InF₃(011̄2) surface, ligand transfer F* + Hacac → acac* + HF, which hands acac to a top In atom (originally bonded to 6 F), 1.17 nm^2 surface supercell; r2SCAN+rVV10; r(O-In) at the TS, bond formed 2.14 angstrom; r(H-F) at the TS, bond formed 0.97 angstrom; H-O separation at the saddle point (bond broken in the reaction) 1.95 angstrom; F-In distance at the transition state, a bond that the reaction breaks, shorter of two 2.21 angstrom; F-In interatomic distance at the saddle point, longer of two bonds the reaction breaks 3.84 angstrom; lower-bound estimate of the imaginary harmonic frequency at the transition state 534 cm-1
bare bixbyite In2O3(111), ligand transfer O* + Hacac → O-H* + acac*, which hands acac to a top In atom (originally bonded to 5 O), 1.78 nm² cell; r2SCAN+rVV10; r(O-In) at the TS, bond formed 2.61 angstrom; r(H-O) at the TS, bond formed 1.41 angstrom; H-O separation at the saddle point (bond broken in the reaction) 1.10 angstrom; lower-bound estimate of the imaginary harmonic frequency at the transition state 557 cm-1